First-principles data

Task: estimate the PBE0-D3(BJ)/SMD//B3LYP-D4 result for attack by H3PO4(aq) on the SiON model cluster Si(OSiH3)2(NH2)-OSiH3 with rupture of the Si–O bond (3 added explicit waters, c(etchant) = 1 mol/L, along the associative path) (remark: this method missed its lab check).
Answer: ΔG(INT) vs. separated reactants (adduct, 25 °C) -20.6 kJ mol⁻¹

Task: estimate the ωB97M-V/SMD//B3LYP-D4 result for Sn–N bond scission by HCl(aq) in the Sn(OH)3-NHSn(OH)3 cluster model of an oxidized Sn nitride surface (3 additional explicit water molecules, 1 M preassociated etchant, incoming ligand binds to the metal first) (remark: this method missed its lab check; includes the metal's uptake of water; the metal may hold too few waters; forms with a further bridge, which can be much lower, were left out).
Answer: Gibbs free energy change from the separated reactants to the bond-intact intermediate bearing a new non-water ligand on the metal center at 25 °C -150.3 kJ mol⁻¹ and Gibbs free energy of the product complex relative to the separated reactants at 25 °C -160.1 kJ mol⁻¹

Q: What does ωB97M-V/SMD//B3LYP-D4 give for the aqueous oxidation of the Si-Si bond of SiF-Si across the dimer of a nine-atom cage cut from Si(100) and capped with H (a cluster model of silicon) by HO2⁻ (multistep oxidation in 1 M etchant with 3 extra explicit solvent waters) (remark: this method missed its lab check)?
A: The ΔG(INT) vs. separated reactants (adduct, 25 °C) is -19.8 kJ mol⁻¹ and the TS2 free energy relative to the sum of the isolated reactants (Si-O forms as Si-Si and O-O break with H transfer, T = 25 °C) is -0.7 kJ mol⁻¹.

Task: estimate the LC-ωPBE-D3(BJ)/SMD//B3LYP-D4 result for V–O bond cleavage in VO(OH)2-OVO(OH)2 (a cluster model of V2O5) by F⁻ in aqueous solution (extra explicit waters: 3, etchant: 1 M, path: new group binds to the metal first) (remark: this method missed its lab check; includes the metal's uptake of water; the metal may hold too few waters; forms with a further bridge, which can be much lower, were left out).
Answer: Gibbs free energy change from the separated reactants to the bond-intact intermediate bearing a new non-water ligand on the metal center at 25 °C -16.9 kJ mol⁻¹ and Gibbs free energy of the product complex relative to the separated reactants at 25 °C 7.5 kJ mol⁻¹